Simulation summary

| compound | space group | theory | result |
|---|---|---|---|
| Au2ICl | Cmm2 | r2SCAN+rVV10 | formation enthalpy -0.16 eV atom⁻¹ |
| MgV4O5 | P3m1 | r2SCAN+U | maximum on-site magnetic moment 2.18 Bohr magnetons; μ_0M 0.00 T; E(lowest non-FM order) − E(FM) -393 meV per magnetic atom |
| PbCdF6 | R-3 | r²SCAN | mean atomic volume 15.6 Å³ per atom |
| CaCu3V4O12 | Im-3 | r²SCAN | maximum on-site magnetic moment 0.68 Bohr magnetons; μ_0M 0.06 T; unsigned degree of spin polarisation at E_F 100 % |